HAlO2 (space group Pmn21), at 2.5 GPa by DFT (PBE) -> distance from O to its farthest first-shell neighbor 1.480 Å, dilatation ΔV/V -1.564 %
Mn5O8 (space group C2/m), -3.6% strain applied along the [010] axis by DFT (PBEsol) (remark: doubtful: this method may have relaxed the cell to another structure than the given one) -> distance from O to its farthest first-shell neighbor 2.072 Å, mean strain normal to the load axis 1.101 %
ZrTi3O8 (space group P2/m), +1.5% biaxial strain in the (100) plane by DFT (PBE) -> distance from O to its farthest first-shell neighbor 2.144 Å, strain along the (100) plane normal -1.812 %
ordered Sn0.5Ge0.5O2 (space group Cmmm), ε_biax = -2% in the (001) plane by DFT (PBE) -> distance from O to its farthest first-shell neighbor 2.061 Å, strain along the (001) plane normal 1.464 %
alpha-Bi2O3 (space group P2_1/c), ε_biax = -1.5% in the (010) plane by DFT (r2SCAN) -> distance from O to its farthest first-shell neighbor 2.590 Å, strain along the (010) plane normal 1.743 %
Hf3NbO8 (space group Amm2) by DFT (PBE) -> distance from O to its farthest first-shell neighbor 2.081 Å
BaPbZr2O6 (space group Pmm2), +1.5% biaxial strain in the (001) plane by DFT (LDA) -> distance from O to its farthest first-shell neighbor 2.125 Å, strain along the (001) plane normal -1.008 %
HfNbTi2O8 (space group Cm), ε_biax = +0.75% in the (001) plane by DFT (PBEsol) -> distance from O to its farthest first-shell neighbor 2.279 Å, strain along the (001) plane normal -0.519 %